DFT results

a collision-limit estimate on PBE0-D3(BJ) predicts that the gas-phase reaction Ti(MeCp)F3 → Ti(MeCp)F2 + F (remark: not checked against measurements) has a log10 k$_{∞}$ (s⁻¹), upper bound, 200 °C of -38.1, a log10 k$_{∞}$ (s⁻¹), upper bound, 300 °C of -28.4 and a log10 k$_{∞}$ (s⁻¹), upper bound, 400 °C of -21.6.
a collision-limit estimate on ωB97M(2)//PBE0-D3(BJ) predicts that the gas-phase reaction AlCl2(NSi2H6) → AlCl2 + NSi2H6 (NSi2H6: disilylamido) (remark: not checked against measurements) has a log10 k$_{∞}$ (s⁻¹), upper bound, 200 °C of -32.5, a log10 k$_{∞}$ (s⁻¹), upper bound, 300 °C of -23.4 and a log10 k$_{∞}$ (s⁻¹), upper bound, 400 °C of -17.1.
a collision-limit estimate on ωB97M-V//PBE0-D3(BJ) predicts that the gas-phase reaction Mn(CO)5 → Mn(CO)4 + CO (remark: not checked against measurements; a ground state's spin is unsure) has a log10 k$_{∞}$ (s⁻¹), upper bound, 200 °C of -0.1, a log10 k$_{∞}$ (s⁻¹), upper bound, 300 °C of 3.1 and a log10 k$_{∞}$ (s⁻¹), upper bound, 400 °C of 5.3.
a collision-limit estimate on ωB97M-V//PBE0-D3(BJ) gives the gas-phase reaction TeMe(OSiMe3) → TeMe + OSiMe3 (remark: not checked against measurements; spin-orbit coupling is treated only roughly) a log10 k$_{∞}$ (s⁻¹), upper bound, 200 °C of -10.9, a log10 k$_{∞}$ (s⁻¹), upper bound, 300 °C of -5.7 and a log10 k$_{∞}$ (s⁻¹), upper bound, 400 °C of -2.1.
a collision-limit estimate on ωB97M-V//PBE0-D3(BJ) predicts that the gas-phase reaction LaPh3 → LaPh2 + Ph (remark: not checked against measurements) has a log10 k$_{∞}$ (s⁻¹), upper bound, 200 °C of -18.2, a log10 k$_{∞}$ (s⁻¹), upper bound, 300 °C of -11.8 and a log10 k$_{∞}$ (s⁻¹), upper bound, 400 °C of -7.2.
a collision-limit estimate on PBE0-D3(BJ) predicts that the gas-phase reaction Ir(C5Me5)(cod) → Ir(C5Me5) + cod (cod: 1,5-cyclooctadiene) (remark: not checked against measurements) has a log10 k$_{∞}$ (s⁻¹), upper bound, 200 °C of -32.8, a log10 k$_{∞}$ (s⁻¹), upper bound, 300 °C of -23.2 and a log10 k$_{∞}$ (s⁻¹), upper bound, 400 °C of -16.5.
a collision-limit estimate on ωB97M-V//PBE0-D3(BJ) gives the gas-phase reaction Pd(MeCp)2 → Pd(MeCp) + MeCp (remark: not checked against measurements; unsure, as CCSD(T) disagrees; a ground state's spin is unsure) a log10 k$_{∞}$ (s⁻¹), upper bound, 200 °C of -4.3, a log10 k$_{∞}$ (s⁻¹), upper bound, 300 °C of 0.0 and a log10 k$_{∞}$ (s⁻¹), upper bound, 400 °C of 3.0.
a collision-limit estimate on CCSD(T)//PBE0-D3(BJ) gives the gas-phase reaction SI2 → SI + I (remark: not checked against measurements; spin-orbit coupling is treated only roughly) a log10 k$_{∞}$ (s⁻¹), upper bound, 200 °C of -0.7, a log10 k$_{∞}$ (s⁻¹), upper bound, 300 °C of 2.1 and a log10 k$_{∞}$ (s⁻¹), upper bound, 400 °C of 4.1.
a collision-limit estimate on PBE0-D3(BJ) gives the gas-phase reaction MoO(OMe)4 → MoO(OMe)3 + OMe (remark: not checked against measurements) a log10 k$_{∞}$ (s⁻¹), upper bound, 200 °C of -8.0, a log10 k$_{∞}$ (s⁻¹), upper bound, 300 °C of -3.1 and a log10 k$_{∞}$ (s⁻¹), upper bound, 400 °C of 0.3.
a collision-limit estimate on ωB97M(2)//PBE0-D3(BJ) gives the gas-phase reaction TaF5(NH3) → TaF5 + NH3 (remark: not checked against measurements) a log10 k$_{∞}$ (s⁻¹), upper bound, 200 °C of 2.9, a log10 k$_{∞}$ (s⁻¹), upper bound, 300 °C of 5.4 and a log10 k$_{∞}$ (s⁻¹), upper bound, 400 °C of 7.1.
a collision-limit estimate on ωB97M(2)//PBE0-D3(BJ) gives the gas-phase reaction [GaMe2I]2 → 2 GaMe2I (remark: not checked against measurements) a log10 k$_{∞}$ (s⁻¹), upper bound, 200 °C of 8.6, a log10 k$_{∞}$ (s⁻¹), upper bound, 300 °C of 10.4 and a log10 k$_{∞}$ (s⁻¹), upper bound, 400 °C of 11.6.
a collision-limit estimate on ωB97M(2)//PBE0-D3(BJ) predicts that the gas-phase reaction ReO3Cl → ReO3 + Cl (remark: not checked against measurements) has a log10 k$_{∞}$ (s⁻¹), upper bound, 200 °C of -27.9, a log10 k$_{∞}$ (s⁻¹), upper bound, 300 °C of -20.0 and a log10 k$_{∞}$ (s⁻¹), upper bound, 400 °C of -14.5.
a collision-limit estimate on ωB97M-V//PBE0-D3(BJ) gives the gas-phase reaction PtMe2(tmeda) → PtMe2 + tmeda (tmeda: tetramethylethylenediamine) (remark: not checked against measurements) a log10 k$_{∞}$ (s⁻¹), upper bound, 200 °C of -3.5, a log10 k$_{∞}$ (s⁻¹), upper bound, 300 °C of 0.6 and a log10 k$_{∞}$ (s⁻¹), upper bound, 400 °C of 3.5.
a collision-limit estimate on CCSD(T)//PBE0-D3(BJ) gives the gas-phase reaction Ti(OMe)4 → Ti(OMe)3 + OMe (remark: not checked against measurements) a log10 k$_{∞}$ (s⁻¹), upper bound, 200 °C of -23.1, a log10 k$_{∞}$ (s⁻¹), upper bound, 300 °C of -15.5 and a log10 k$_{∞}$ (s⁻¹), upper bound, 400 °C of -10.0.
a collision-limit estimate on r2SCAN-D4//PBE0-D3(BJ) gives the gas-phase reaction [Sc(NHMe)3]2 → 2 Sc(NHMe)3 (remark: not checked against measurements) a log10 k$_{∞}$ (s⁻¹), upper bound, 200 °C of -6.6, a log10 k$_{∞}$ (s⁻¹), upper bound, 300 °C of -1.9 and a log10 k$_{∞}$ (s⁻¹), upper bound, 400 °C of 1.3.
a collision-limit estimate on CCSD(T)//PBE0-D3(BJ) predicts that the gas-phase reaction [ZnH(OH)]2 → 2 ZnH(OH) (remark: not checked against measurements) has a log10 k$_{∞}$ (s⁻¹), upper bound, 200 °C of -1.0, a log10 k$_{∞}$ (s⁻¹), upper bound, 300 °C of 2.2 and a log10 k$_{∞}$ (s⁻¹), upper bound, 400 °C of 4.4.
a collision-limit estimate on ωB97M-V//PBE0-D3(BJ) predicts that the gas-phase reaction In(NEt2)3 → In(NEt2)2 + NEt2 (remark: not checked against measurements) has a log10 k$_{∞}$ (s⁻¹), upper bound, 200 °C of -5.2, a log10 k$_{∞}$ (s⁻¹), upper bound, 300 °C of -0.6 and a log10 k$_{∞}$ (s⁻¹), upper bound, 400 °C of 2.6.
a collision-limit estimate on ωB97M(2)//PBE0-D3(BJ) gives the gas-phase reaction Si(NMe2)3(OSiH3) → Si(NMe2)3 + OSiH3 (remark: not checked against measurements) a log10 k$_{∞}$ (s⁻¹), upper bound, 200 °C of -45.3, a log10 k$_{∞}$ (s⁻¹), upper bound, 300 °C of -33.9 and a log10 k$_{∞}$ (s⁻¹), upper bound, 400 °C of -26.0.
a collision-limit estimate on PBE0-D3(BJ) predicts that the gas-phase reaction SiCp(NMe2)3 → SiCp(NMe2)2 + NMe2 (remark: not checked against measurements) has a log10 k$_{∞}$ (s⁻¹), upper bound, 200 °C of -20.9, a log10 k$_{∞}$ (s⁻¹), upper bound, 300 °C of -13.6 and a log10 k$_{∞}$ (s⁻¹), upper bound, 400 °C of -8.5.
a collision-limit estimate on PBE0-D3(BJ) predicts that the gas-phase reaction InH2I → InHI + H (remark: not checked against measurements) has a log10 k$_{∞}$ (s⁻¹), upper bound, 200 °C of -13.1, a log10 k$_{∞}$ (s⁻¹), upper bound, 300 °C of -7.9 and a log10 k$_{∞}$ (s⁻¹), upper bound, 400 °C of -4.2.
a collision-limit estimate on PBE0-D3(BJ) gives the gas-phase reaction HfCp(NH2)3 → HfCp(NH2)2 + NH2 (remark: not checked against measurements) a log10 k$_{∞}$ (s⁻¹), upper bound, 200 °C of -26.4, a log10 k$_{∞}$ (s⁻¹), upper bound, 300 °C of -18.6 and a log10 k$_{∞}$ (s⁻¹), upper bound, 400 °C of -13.1.
a collision-limit estimate on PBE0-D3(BJ) gives the gas-phase reaction MoBr → Mo + Br (remark: not checked against measurements) a log10 k$_{∞}$ (s⁻¹), upper bound, 200 °C of -20.0, a log10 k$_{∞}$ (s⁻¹), upper bound, 300 °C of -14.0 and a log10 k$_{∞}$ (s⁻¹), upper bound, 400 °C of -9.8.
a collision-limit estimate on PBE0-D3(BJ) predicts that the gas-phase reaction InMe2(OMe) → InMe(OMe) + Me (remark: not checked against measurements) has a log10 k$_{∞}$ (s⁻¹), upper bound, 200 °C of -9.1, a log10 k$_{∞}$ (s⁻¹), upper bound, 300 °C of -4.3 and a log10 k$_{∞}$ (s⁻¹), upper bound, 400 °C of -0.9.
a collision-limit estimate on ωB97M-V//PBE0-D3(BJ) gives the gas-phase reaction [GaCl2Br]2 → 2 GaCl2Br (remark: not checked against measurements) a log10 k$_{∞}$ (s⁻¹), upper bound, 200 °C of 8.9, a log10 k$_{∞}$ (s⁻¹), upper bound, 300 °C of 10.7 and a log10 k$_{∞}$ (s⁻¹), upper bound, 400 °C of 12.0.
a collision-limit estimate on r2SCAN-D4//PBE0-D3(BJ) gives the gas-phase reaction GeCl3(OMe) → GeCl3 + OMe (remark: not checked against measurements) a log10 k$_{∞}$ (s⁻¹), upper bound, 200 °C of -17.1, a log10 k$_{∞}$ (s⁻¹), upper bound, 300 °C of -10.8 and a log10 k$_{∞}$ (s⁻¹), upper bound, 400 °C of -6.4.
a collision-limit estimate on ωB97M-V//PBE0-D3(BJ) predicts that the gas-phase reaction InH2(SiH3) → InH2 + SiH3 (remark: not checked against measurements) has a log10 k$_{∞}$ (s⁻¹), upper bound, 200 °C of -13.0, a log10 k$_{∞}$ (s⁻¹), upper bound, 300 °C of -7.9 and a log10 k$_{∞}$ (s⁻¹), upper bound, 400 °C of -4.4.
a collision-limit estimate on ωB97M(2)//PBE0-D3(BJ) predicts that the gas-phase reaction LaCl3(C2H4) → LaCl3 + C2H4 (remark: not checked against measurements) has a log10 k$_{∞}$ (s⁻¹), upper bound, 200 °C of 9.0, a log10 k$_{∞}$ (s⁻¹), upper bound, 300 °C of 10.2 and a log10 k$_{∞}$ (s⁻¹), upper bound, 400 °C of 11.1.
a collision-limit estimate on PBE0-D3(BJ) gives the gas-phase reaction HfEt4 → HfEt3 + Et (remark: not checked against measurements) a log10 k$_{∞}$ (s⁻¹), upper bound, 200 °C of -14.0, a log10 k$_{∞}$ (s⁻¹), upper bound, 300 °C of -8.2 and a log10 k$_{∞}$ (s⁻¹), upper bound, 400 °C of -4.1.
a collision-limit estimate on ωB97M(2)//PBE0-D3(BJ) gives the gas-phase reaction Cr(CO)5(OH2) → Cr(CO)5 + H2O (remark: not checked against measurements; a structure keeps a stray imaginary mode) a log10 k$_{∞}$ (s⁻¹), upper bound, 200 °C of 7.4, a log10 k$_{∞}$ (s⁻¹), upper bound, 300 °C of 9.0 and a log10 k$_{∞}$ (s⁻¹), upper bound, 400 °C of 10.1.
a collision-limit estimate on ωB97M(2)//PBE0-D3(BJ) predicts that the gas-phase reaction CdH → Cd + H (remark: not checked against measurements) has a log10 k$_{∞}$ (s⁻¹), upper bound, 200 °C of 5.8, a log10 k$_{∞}$ (s⁻¹), upper bound, 300 °C of 7.3 and a log10 k$_{∞}$ (s⁻¹), upper bound, 400 °C of 8.3.
a collision-limit estimate on CCSD(T)//PBE0-D3(BJ) predicts that the gas-phase reaction HfCl2(OiPr)2 → HfCl2(OiPr) + OiPr (remark: not checked against measurements) has a log10 k$_{∞}$ (s⁻¹), upper bound, 200 °C of -38.6, a log10 k$_{∞}$ (s⁻¹), upper bound, 300 °C of -28.4 and a log10 k$_{∞}$ (s⁻¹), upper bound, 400 °C of -21.2.
a collision-limit estimate on PBE0-D3(BJ) predicts that the gas-phase reaction TaHCl4 → TaCl4 + H (remark: not checked against measurements) has a log10 k$_{∞}$ (s⁻¹), upper bound, 200 °C of -9.5, a log10 k$_{∞}$ (s⁻¹), upper bound, 300 °C of -5.0 and a log10 k$_{∞}$ (s⁻¹), upper bound, 400 °C of -1.8.